Calculations on an O atom (bonded to 2 Ga and 1 Zn; 2.72 Å from the defect) at an O vacancy holding two H (charge +2; as one H on metal and a hydroxyl; the missing O was bonded to 3 Ga; nearest metals Ga at 1.5 Å, Zn at 2.9 Å, Ga at 3.0 Å, Ga at 3.0 Å and Ga at 3.0 Å) in amorphous In-Ga-Zn-O (In:Ga:Zn = 1:4:1) with LAK on r2SCAN geometries (remark: such values missed their lab check; a learned potential made the glass; includes a lasting rearrangement of the glass) yield a ¹⁷O QCC (C_Q) of 4.30 MHz.

With r2SCAN, we obtain for an O atom (bonded to 1 Ga and 2 Zn; 3.10 Å from the defect) at an O vacancy holding one H (charge -1; as H on metal; the missing O was bonded to 1 Ga and 2 Zn; nearest metals Zn at 1.2 Å, Zn at 1.8 Å, Ga at 1.9 Å, Zn at 3.3 Å and Ga at 3.8 Å) in reduced-density amorphous InGaZnO₄ (ρ = 5.53 g cm⁻³) (remark: such values missed their lab check; a learned potential made the glass; it may ionize in a larger cell; metals trap two of the electrons, and in HSE06 such forms are almost never as stable as charge +1) a ¹⁷O QCC (C_Q) of 5.18 MHz and a ηQ of 0.68.

Calculations on an O atom (bonded to 1 In and 3 Zn; 3.03 Å from the defect) at an O vacancy (charge 0; the missing O was bonded to 2 In and 2 Zn; nearest metals In at 1.2 Å, Zn at 2.0 Å, In at 2.5 Å, Zn at 2.7 Å and Zn at 3.6 Å) in amorphous InZnO_x (In/Zn = 1/5) with HSE06 on r2SCAN geometries (remark: such values missed their lab check; a learned potential made the glass) yield a ¹⁷O QCC (C_Q) of 2.12 MHz.

Calculations on an O atom (bonded to 3 In; 2.62 Å from the defect) at an O vacancy with one H 3.4 Å away (charge -1; as H on metal; the missing O was bonded to 2 In, 1 Ga and 1 Zn; the metals nearest to the vacant site are In at 1.5 Å, In at 1.8 Å, In at 2.6 Å, In at 2.8 Å and Ga at 3.4 Å) in amorphous In-Ga-Zn-O (In:Ga:Zn = 2:3:1) with r2SCAN (remark: such values missed their lab check; a learned potential made the glass; metals trap two of the electrons, and in HSE06 such forms are almost never as stable as charge +1) yield a ¹⁷O QCC (C_Q) of 5.54 MHz and a ηQ of 0.59.

Calculations on an O atom (bonded to 4 In at 2.17 to 2.30 Å) in In₂O₃ in the amorphous phase (defect-free, melt-quenched sample 5) with HSE06 on r2SCAN geometries (remark: such values missed their lab check; a learned potential made the glass) yield a ¹⁷O QCC (C_Q) of 2.10 MHz.

Calculations on an O atom (bonded to 2 In and 2 Zn; 3.53 Å from the defect) at an O vacancy (charge +2; the missing O was bonded to 1 In and 2 Zn; nearest metals In at 2.2 Å, Zn at 2.7 Å, Zn at 2.8 Å, Zn at 2.8 Å and Zn at 3.0 Å) in amorphous In-Ga-Zn oxide (In:Ga:Zn = 5:1:6) with LAK on r2SCAN geometries (remark: such values missed their lab check; a learned potential made the glass; includes a lasting rearrangement of the glass) yield a ¹⁷O QCC (C_Q) of 2.71 MHz.

With LAK on r2SCAN geometries, we obtain for an O atom (neighbours In at 2.19 Å (which has 5 O), In at 2.25 Å (5 O), In at 2.29 Å (5 O), In at 2.32 Å (6 O); 1.68 Å from the defect) at an O vacancy (charge +2; the missing O was bonded to 4 In; nearest metals In at 2.0 Å, In at 2.3 Å, In at 2.5 Å, In at 2.6 Å and In at 3.1 Å) in amorphous In-Ga-Zn-O (In:Ga:Zn = 4:1:1) (remark: such values missed their lab check; a learned potential made the glass; includes a lasting rearrangement of the glass) a ¹⁷O QCC (C_Q) of -0.89 MHz and a ηQ of 0.68.

With HSE06 on r2SCAN geometries, we obtain for an O atom (bonded to 2 Ga and 1 Zn; 3.03 Å from the defect) at interstitial H (charge -1; as H on metal; nearest metals Zn at 1.8 Å, In at 1.9 Å, Ga at 2.6 Å, Ga at 3.0 Å and In at 3.0 Å) in amorphous In-Ga-Zn-O (In:Ga:Zn = 3:2:1) (remark: such values missed their lab check; a learned potential made the glass; usually not the lowest form at this charge) a ¹⁷O QCC (C_Q) of 5.21 MHz.

Calculations on an O atom (bonded to 1 In and 2 Ga at 1.87 to 2.08 Å) in amorphous InGaO_x (In/Ga = 1/5) (defect-free, melt-quenched sample 3) with HSE06 on r2SCAN geometries (remark: such values missed their lab check; a learned potential made the glass) yield a ¹⁷O QCC (C_Q) of 6.46 MHz.

With HSE06 on r2SCAN geometries, we obtain for an O atom (bonded to 1 Ga and 2 Zn; 3.92 Å from the defect) at interstitial H (charge -1; as a hydroxyl; nearest metals Zn at 2.2 Å, Zn at 2.4 Å, Zn at 2.5 Å, Zn at 2.6 Å and Zn at 2.7 Å) in amorphous GaZnO_x (Ga/Zn = 1/2) (remark: such values missed their lab check; a learned potential made the glass; metals trap two of the electrons, and in HSE06 such forms are almost never as stable as charge +1; includes a lasting rearrangement of the glass) a ¹⁷O QCC (C_Q) of 3.79 MHz.

Calculations on an O atom (bonded to 2 In and 2 Ga; 3.88 Å from the defect) at an O vacancy with one H 2.5 Å away (charge -1; as H on metal; the missing O was bonded to 2 In, 1 Ga and 1 Zn; the metals nearest to the vacant site are In at 1.8 Å, In at 1.9 Å, Ga at 2.3 Å, Zn at 2.5 Å and Zn at 3.7 Å) in amorphous In-Ga-Zn-O (In:Ga:Zn = 1:3:2) with HSE06 on r2SCAN geometries (remark: such values missed their lab check; a learned potential made the glass; metals trap two of the electrons, and in HSE06 such forms are almost never as stable as charge +1; the sign means little, as η is near 1) yield a ¹⁷O QCC (C_Q) of -2.06 MHz.

Calculations on an O atom (of a hydroxyl; neighbours Ga at 1.94 Å (which has 5 O), In at 2.26 Å (4 O), In at 2.50 Å (6 O); H at 0.983 Å; 0.98 Å from the defect) at interstitial H (charge -1; as a hydroxyl; nearest metals Ga at 2.5 Å, In at 2.7 Å, In at 2.8 Å, In at 3.0 Å and In at 3.1 Å) in amorphous InGaO_x (In/Ga = 2/1) with HSE06 on r2SCAN geometries (remark: such values missed their lab check; a learned potential made the glass; it may ionize in a larger cell; metals trap two of the electrons, and in HSE06 such forms are almost never as stable as charge +1; includes a lasting rearrangement of the glass) yield a ¹⁷O QCC (C_Q) of -5.85 MHz and a ηQ of 0.34.